C in Fd-3m, no. 227, O_C–S_C complex, charge +1, Cs symmetry by DFT-r2SCAN => interatomic distance d_O–C from the defect O, averaged over 2 adjacent C atoms 1.392 angstrom, interatomic distance d_S–C from the defect S, averaged over 3 adjacent C atoms 1.690 angstrom, net integrated spin magnetization 1 Bohr magnetons